Calculated properties

VRu3Si2 (P4/mmm), (110) surface, 6.2 Å film by HSE06 (remark: doubtful: it includes the strain energy of another functional's geometry) -> surface formation energy 2.19 J/m^2
tetragonal intermetallic TaV2W3(101) surface (P4/mmm), 11.8 Å film by HSE06 (remark: doubtful: it includes the strain energy of another functional's geometry) -> surface formation energy 3.30 J/m^2